DFT results

We ran SCAN on a (11-20)-oriented surface of GaAl4P5 (space group R3m, #160) (film 5.8 angstroms in thickness) and found that its CBM depth below vacuum is 5.13 eV.
We ran DFT-PBE on a (10-10)-oriented surface of RhPt (space group R-3m, #166) (film 4.7 angstroms in thickness) (remark: doubtful: it includes the strain energy of another functional's geometry) and found that its specific surface energy is 1.97 J/m2.